Simulation summary

Calculations on a film of hexagonal Ti$_{2}$InN(0001) on W(110) (Im$\bar{3}$m) with r²SCAN+rVV10 yield a W$_{sep}$ of 5.34 J m-2, a closest atomic contact across the interface of 2.58 Å and a contact potential difference (CPD) of -0.0537 eV.
Calculations on a film of hexagonal Sm(0001) on cubic GeTe(111) with r²SCAN+rVV10 (remark: this method failed a lab check: work of separation) yield a W$_{sep}$ of 2.28 J m-2.
With a dielectric-dependent hybrid+SOC, we obtain for the β-Al$_{0.5}$In$_{0.25}$Ga$_{1.25}$O$_{3}$–β-(In$_{0.125}$Ga$_{0.875}$)$_{2}$O$_{3}$ heterointerface, pseudomorphic on β-Al$_{0.5}$In$_{0.25}$Ga$_{1.25}$O$_{3}$(001) (remark: this method failed a lab check: barrier for holes) a VBM of β-Al0.5In0.25Ga1.25O3 relative to β-(In0.125Ga0.875)2O3 of 0.0513 eV.
With DFT-HSE06, we obtain for Ca$_{4}$N$_{2}$S [Pnma, No. 62] a theoretical direct band gap of 3.01 eV.